Calculated properties

We ran hybrid DFT (HSE06) on the point defect Ni_C in C (#227) (charge -2, spin 1, about C3v symmetry, nucleus: Ni with 4 C at 1.77 to 1.78 Å, part of the defect and with the most spin) (remark: transition-metal guests' couplings missed their lab check; much of the isotropic part may be the PAW potential's error; the orbital term is left out, and may be large) and found that its smallest-magnitude principal value of the ⁶¹Ni hyperfine tensor is -0.42 MHz, its intermediate-magnitude principal value of the ⁶¹Ni hyperfine tensor is -0.42 MHz, its largest-magnitude principal value of the ⁶¹Ni hyperfine tensor is 77.3 MHz and its core spin-polarization part of the ⁶¹Ni Fermi contact interaction is 44.5 MHz.